At the r2SCAN level, body-centered cubic gold shows a magnetic moment of 0.00 μB per atom.